compound, space group, case, method, mean atomic volume [Å3/atom]
CuIn5S4Se4, Cmm2, -1.5% uniaxial strain along [010], r2SCAN, 26.3
PbSnS₂, "P4/mmm, no. 123", -, r2SCAN, 25.6